First-principles data

r2SCAN+rVV10 on rev-vdW-DF2 geometries run on clean GaN(101̄0), ordered monolayer of the thiol C11H25NS (R-SH → RS* + H*, R = 11-aminoundecyl, H* on a surface anion), 3.04 × 10¹⁴ molecules/cm², 1 per cell (remark: not checked against measurements) finished: energy of reaction per attached molecule starting from the unfunctionalised substrate and the gas (negative if downhill) = -3.87 eV
r2SCAN+rVV10 run on hydroxylated (101) surface of α-cristobalite SiO₂ with 4.9 single silanol groups nm⁻², etch step (*O)3Si(OH) + HF(g) + NH3(g) → (*O)2SiF(OH) + *OH + NH3(g) (HF breaking the Si-O back bond, with NH3 as the proton's relay), 1.63 nm² surface cell (remark: not checked against measurements) finished: energy of reaction between the separated reactants and the separated products = -0.08 eV, energy of reaction at the most favorable site found, from isolated reactants to desorbed products = -0.53 eV
transition-state theory on HSE06-D3(BJ)//r2SCAN+rVV10 run on otherwise clean Si₀.₅Ge₀.₅(001)(2×1) of an unrelaxed epilayer lattice-locked to silicon, −2.0% biaxial strain, reaction BCl* → B* + Cl* (decomposition of an adsorbed fragment; the group's Cl moves to a surface Si atom that is two bonds from its site) bridging the two atoms of one dimer (Si and Si), 2.36 nm² surface cell (remark: r2SCAN+rVV10 missed its lab check on barriers; may be too high, as neighbouring dimers tilt alike at a saddle; one random arrangement of the alloy) finished: log10 k (k in s⁻¹) at 400 °C = 3.9, log10 k (k in s⁻¹) at 600 °C = 5.9, log10 k (k in s⁻¹) at 800 °C = 7.1, log10 k (k in s⁻¹) at 1000 °C = 7.9
DFT-PBEsol run on one Ni atom adsorbed on the Ti(0001) slab with an applied equibiaxial tensile strain of 1.5% (remark: the adatom is metastable, as it's lower once it enters or rearranges the surface) finished: adatom–Ti bond length (shortest) at the most stable site = 2.35 Å, height h at the preferred adsorption site, above the top atom of the clean surface = 1.60 Å, abs(μ_spin) on the adatom (Hirshfeld, lowest site) = 0.01 μ_B
spin-polarized r2SCAN+rVV10 on geometries relaxed without spin run on short-circuited VN(111)/Pca2_1-Hf₀.₅Zr₀.₅O₂(001)/VN(111) heterostructure with each electrode terminated by its N plane, NaCl-type VN strained onto a cation-ordered film of 8 cation planes, sharp-interface monodomain model, polarization relative to the cubic CaF₂-type structure (remark: the same calculation in HSE06 missed its lab check; an electrode reconstructed; sensitive to spin) finished: electron barrier height for polarization directed toward the interface = 3.36 eV, depth of the valence-band maximum below the electrode Fermi level (P toward the interface) = 1.31 eV
DD-PBE0 on HSE06 geometries run on zincblende InP, O atom occupying a P lattice site complexed with a H interstitial, charge +1, spin 1/2, about C3v symmetry, nucleus: In with 1 O at 2.39 Å, 3 P at 2.52 to 2.55 Å and 1 H at 2.70 Å, 2.7 Å from the atom with the most spin, mean of 3 alike (remark: this charge is never the stable one) finished: ∫(ρ↑ − ρ↓) dV over the atom's Voronoi cell = 0.024 electrons
HSE06 on r2SCAN+rVV10 geometries run on polar orthorhombic (Pca21) ZrO2 with N on 3.12% of the anion sites and compensating vacancies on 1.56% of the O sites, (111) film at -2% biaxial strain, Zr32O61N2 cell, uniform polarization reversal with oxygen crossing the cation planes, through Pbcm (remark: not checked against measurements) finished: energy barrier for polarization reversal = 164.7 meV per formula unit
B3LYP-D4/C-PCM run on aqueous cleavage of the Si-Sb bond of SiH2(OH)-SbH2 (a cluster model of antimony-doped silicon) by HF2⁻ with NH4⁺, 3 extra explicit H2O, [preassociated etchant] = 1 M, associative mechanism (remark: this method missed its lab check) finished: ΔG at 25 °C from the lower to the upper of the two points defining the ωB97M-V barrier = 54.0 kJ/mol
one-shot HSE06 on r2SCAN+rVV10 orbitals and geometries run on m-HfO₂ (1̄11) slab in vacuum (P21/c, 6 cation layers), with 2 H2O taken up on each face, doped with 1 Si for Hf per 44 Å² cell, dopants in the middle layers (remark: not checked against measurements; sensitive to the arrangement of H; the k-mesh can miss a band edge) finished: IP (surface with the higher vacuum level) = 7.18 eV, IP (surface with the lower vacuum level) = 7.12 eV, electron affinity χ on the side with the higher vacuum level = 1.36 eV, E_EA on the low-vacuum-level side of the slab = 1.30 eV, computed bandgap (counting any surface states) = 5.82 eV
PBEsol on HSE06 geometries run on HfO2 in Pca21, Si on Hf's site next to a vacancy of O, charge +1, spin 1/2, on the O site with 4 Hf at a mean 2.18 Å, about C1 symmetry (remark: the electron may be partly the host's own) finished: total hafnium spin population = 0.67 electrons, total oxygen spin population = 0.33 electrons, total silicon spin population = 0.00 electrons
RPBE//rev-vdW-DF2 run on NH3 adsorbed on Ir(211) precovered with 1.6 (Cp) per nm², 1.82 nm² cell (remark: the same calculation in rev-vdW-DF2 missed its lab check on clean surfaces) finished: energy of adsorption (negative = exothermic) = -0.65 eV
r2SCAN+rVV10//rev-vdW-DF2 run on NH2NH adsorbed on Ru(0001) precovered with 9.8 CO per nm², 1.02 nm² cell (remark: the same calculation in rev-vdW-DF2 missed its lab check on clean surfaces) finished: formation energy with NH₃(g) and H₂(g) as reference states = -0.35 eV, weakening of adsorption relative to the clean surface (positive if weaker) = -0.40 eV
harmonic transition-state theory on RPBE//rev-vdW-DF2 run on dissociation step IrCl(CO)₃(ad) → IrCl(CO)₂(ad) + CO(ad) on Al/Ir-terminated IrAl(110) precovered with 15.6 × 10¹⁴ Ir atoms/cm², surface cell area 1.02 nm² (remark: it may split as it lands; the barrier may be far too high, as the path may not begin at the reactant's lowest pose; may be too fast, as any rise to the separated fragments isn't counted) finished: base-10 logarithm of the forward reaction rate constant in s⁻¹ at 200 °C = 8.2, base-10 logarithm of the forward reaction rate constant in s⁻¹ at 300 °C = 9.1, base-10 logarithm of the forward reaction rate constant in s⁻¹ at 400 °C = 9.7
binary-encounter-Bethe (BEB) theory on Hartree-Fock orbitals with an ωB97M-V threshold run on gaseous BMe2(SiMe3), name: dimethyl(trimethylsilyl)borane (remark: not checked against measurements) finished: E(σ_max) for electron-impact ionization = 70 eV
B3LYP-D4/C-PCM run on TS1 for aqueous NH₃-assisted Si–Ge hydrolysis of the SiGe model cluster SiH(GeH₃)(OH)-GeH₃, 3 further explicit waters, etchant at 1 mol/L, associative path; at this point: Si-O forms and H transfer finished: interatomic distance r(Si-Ge) for the bond to the departing group = 2.528 Å, magnitude of the imaginary wavenumber = 724 cm-1, d(Si–O) of the forming bond = 1.891 Å, attack angle relative to the bond to the leaving group = 176 deg
r2SCAN+rVV10 run on hydroxylated wurtzite ZnO(0001) with 5.6×10¹⁴ cm⁻² bridging OH groups, reaction OH* + NH3 → NH2* + H2O (surface group's replacement), 1.08 nm² surface cell (remark: the polar slab has an unscreened field; the product isn't quite the equation's) finished: r(Zn-N), bond formed, in the product geometry = 2.03 Å
hybrid DFT (HSE06) run on monoclinic ZrO₂, Y atom occupying a Zr lattice site complexed with a F interstitial, ground-state configuration in each charge state (remark: not checked against measurements) finished: minimum eigenvalue of the elastic dipole tensor P(q = -2), electron chemical potential at the VBM (positive for a defect that expands the host) = 6.8 eV, intermediate principal value of the elastic dipole tensor (positive = expansive) for charge state -2, Fermi level at the VBM = 9.8 eV, P_1 in the -2 charge state for E_F = E_v (elastic dipole principal values ordered P_1 ≥ P_2 ≥ P_3, positive for dilatation of the crystal) = 16.0 eV
LAK on r2SCAN geometries run on amorphous In-Zn oxide (In:Zn = 1:1), O atom (bonded to 2 In and 2 Zn; 2.68 Å from the defect) at interstitial H (charge -1; as H on metal; nearest metals In at 1.9 Å, In at 2.0 Å, In at 2.6 Å, In at 3.2 Å and In at 3.5 Å) (remark: such values missed their lab check; a learned potential made the glass; usually not the lowest form at this charge) finished: electric quadrupole coupling constant C_Q of the O-17 nucleus = 2.46 MHz
PBE0-D3(BJ) on r2SCAN+rVV10 geometries run on amorphous In2O3, reaction In-O + CH3OH → In-OCH3 + H-O of one molecule with one In-O bond, at one 2.16 Å bond picked as typical, with the attacked In bonded to 6 O, and the leaving O to 4 In at angles of 100°, 110° and 127° to the bond (remark: the same calculation in r2SCAN+rVV10 missed its lab check on reaction energies; a learned potential made the glass; other bonds change too; the search is unsure in glasses with a metal; the molecule falls apart with no barrier; includes a lasting rearrangement of the glass) finished: ΔE_rxn (vs. free molecule + empty glass, negative = favourable) = 2.76 eV
PBEsol on HSE06 geometries run on α-Al₂O₃ in R3̄c, Ca atom occupying an Al lattice site complexed with a Hf atom occupying an Al lattice site, charge +2, spin 1, about C1 symmetry, nucleus: O with 4 Al at 1.87 to 2.20 Å and 1 O at 2.14 Å, with the most spin finished: ¹⁷O A_iso = -16.5 MHz, ¹⁷O anisotropic HFCC A_aniso (A∥ = A_iso + 2A_aniso) = -33.3 MHz, ¹⁷O NQCC = -6.42 MHz, ∫(ρ↑ − ρ↓) dV over the atom's Voronoi cell = 0.415 electrons
HSE06 on r2SCAN geometries run on amorphous InGaO_x (In/Ga = 1/5), In atom (bonded to 5 O and 1 H; to 6 O without the defect; 1.96 Å from the defect) at interstitial H (charge -1; as H on metal; nearest metals In at 1.8 Å, In at 2.0 Å, Ga at 2.8 Å, Ga at 2.8 Å and In at 3.2 Å) (remark: such values missed their lab check, which had only other elements; a learned potential made the glass; usually not the lowest form at this charge; includes a lasting rearrangement of the glass) finished: ¹¹⁵In quadrupole coupling C_Q (eQV_zz/h) = 273 MHz
LAK on r2SCAN geometries run on amorphous In-Zn oxide (In:Zn = 2:1), O atom (bonded to 2 In and 2 Zn at 1.90 to 2.46 Å), defect-free, quenched sample 8 (remark: such values missed their lab check; a learned potential made the glass) finished: electric quadrupole coupling constant C_Q of the O-17 nucleus = 3.02 MHz
r2SCAN+rVV10 run on antipolar orthorhombic (Pbca) Hf0.5Zr0.5O2 with Mg on 6.25% of the cation sites and compensating vacancies on 3.12% of the O sites, clamped to the polar phase's (111) plane at 0% biaxial strain, in its own lowest orientation, one quasi-random Hf15Zr15Mg2O62 cell (remark: not checked against measurements) finished: energy above the polar Pca2_1 film = -12.9 meV per formula unit
ωB97M-V/C-PCM//B3LYP-D4 run on breaking of the Si-O bond of Si(OH)₃-OH with H₃PO₄ as the aqueous etchant, no extra explicit H2O, [etchant] = 1 M, associative mechanism (remark: this method missed its lab check) finished: overall free-energy barrier ΔG‡ (25 °C, largest climb from the reactants or any earlier minimum) = 59.6 kJ/mol, lg(k/s⁻¹) per bond from Eyring theory at 25 °C and c(etchant) = 1 mol/L = 2.4
LC-ωPBE-D3(BJ)/SMD//B3LYP-D4 run on the aqueous cleavage of the Ge-O bond of Ge(OH)3-OGe(OH)3 (a cluster model of GeO2) by HF2⁻, 1 further explicit water, etchant at 1 mol/L, associative path (remark: this method missed its lab check; in ωB97M-V/SMD it lies below a neighboring minimum, so is no barrier from that side; with so few waters the separated reactants lie too high, so the etchant seems too reactive) finished: G(TS2) − G(separated reactants) for H transfer at 25 °C = 13.0 kJ/mol
rev-vdW-DF2//r2SCAN+rVV10 run on H-covered Ge(111) with one adatom bound to each topmost Ge, etch step (*Ge)Ge(OH)3 + H2O(g) → *GeH + Ge(OH)4(g) (H2O breaking the last Ge-Ge back bond; once the site has reacted with 2 H2O), 1.25 nm² surface cell (remark: r2SCAN+rVV10 missed its lab check on barriers) finished: activation barrier relative to the adsorbed reactants = 1.53 eV, E_TS (relative to separated reactants) = 1.07 eV
HSE06 ΔSCF on r2SCAN geometries run on ZB GaAs, Se atom occupying an As lattice site complexed with a Sn atom occupying a Ga lattice site, charge 0, atom: Sn with 3 As at 2.68 to 2.69 Å and 1 Se at 3.17 Å, part of the defect (remark: such values missed their lab check, which had only other elements; one k-point can split like atoms by about 0.3 eV) finished: Sn 3d XPS chemical shift vs. Sn on the Ga site (q = +1) = -1.33 eV
DFT (r2SCAN) run on interstitial O in amorphous Ga-Zn-O with an Ga/Zn atomic ratio of 1/1, site adopting a peroxide structure at charge 0, where one O sits 1.98 Å from Ga and 2.15 Å from Zn, and the other 1.92 Å from Ga and 1.98 and 2.15 Å from two Zn (remark: a learned potential made the glass; not checked against measurements, and a related check on crystals missed; a single hole may be bound too weakly; one site in one model) finished: effective electron correlation energy (U) = -0.21 eV
PBEsol ΔSCF on r2SCAN+rVV10 geometries run on amorphous InGaZnO4 with 6.9 OH per nm², C atom (bonded to H and 2 C; C-C 1.38 to 1.45 Å) of intact adsorbed Pt(MeCp)Me3, coverage 0.86 per nm² (remark: not checked against measurements; one small patch, and a learned potential made the glass; the surface is metastable, as it has a lower form; partly dissociated, with a bond stretched by over 18%; a bond of the surface opens) finished: core-level C 1s binding-energy shift (relative to C bonded to H, 2 C and Pt in gaseous Pt(MeCp)Me3, 1.43, 1.43 and 2.33 Å from its heavy neighbours) = -1.40 eV
DD-PBE0 on HSE06 geometries run on ordered Hf₀.₅Zr₀.₅O₂ in Pc, Ta atom occupying a Hf lattice site complexed with the O self-interstitial, polar orthorhombic phase, Hf and Zr in alternate (001) planes, charge -2, spin 1/2, about C1 symmetry, nucleus: O with 1 Ta at 2.00 Å, 1 Zr at 2.10 Å, 2 Hf at 2.13 to 2.76 Å and 1 O at 2.27 Å, part of the defect, 2.0 Å from the atom with the most spin finished: ¹⁷O A_iso = 1.02 MHz, ¹⁷O anisotropic HFCC A_aniso (A∥ = A_iso + 2A_aniso) = -3.68 MHz, ¹⁷O NQCC = -1.94 MHz, ∫(ρ↑ − ρ↓) dV over the atom's Voronoi cell = 0.029 electrons
DD-RSH-CAM run on CaF2 in Fm-3m, Ga on Ca's site (remark: a further charge may be stable; this method missed its lab check) finished: highest stable charge q = 1 e, lowest stable charge state = -5 e
DFT (r2SCAN) run on TaB₂ in P6/mmm, F interstitial, ground-state configuration, F adjacent to 1 B (remark: the real crystal is probably full of vacancies, unlike this ideal one) finished: net Bader charge of fluorine = -0.90 e, volume of the F atom's Bader basin = 7.1 Å3